First-principles data

## LiAuCu [Imma, No. 74]
SevenNet-0 (machine-learned potential) results
formation energy: -0.26 eV/atom

## Zr3Nb3SnSb [R3]
DFT (LDA) results
remark: doubtful: it includes the strain energy of another functional's geometry
formation energy: -0.32 eV/atom

## Hf2Co12P7 [P-6, No. 174], spins ferromagnetic
DFT (PBEsol) results
formation energy: -0.89 eV/atom

## B3V3N8 [P-6, No. 174]
PET-OMAD-S (machine-learned potential) results
formation energy: -0.72 eV/atom